Simulation summary

Compound, Symmetry, System, Functional, Result
EuSrAsI, R3m, -, PBEsol, cell parameter a 4.459 Å; c 22.69 Å; crystal density 5.627 g/cm^3; mean distance to the closest neighbouring atom 3.087 Å; shortest interatomic distance 2.966 Å
SrZn2Sb2, P-3m1, "Cu_Zn, 1 out of 12", PBE, cell parameter a 4.536 Å; c 7.767 Å; average distance from the dopant site to its 4 nearest neighbors 2.708 Å; relative change in volume per atom -1.031 %
Al3NAs2, I-4m2, -, PBE, cell parameter a 3.764 Å; c 15.39 Å; crystal density 3.728 g/cm^3; mean distance to the closest neighbouring atom 2.232 Å; shortest interatomic distance 2.054 Å
Ga2S2Te, I41md, -, PBEsol, cell parameter a 7.083 Å; c 10.16 Å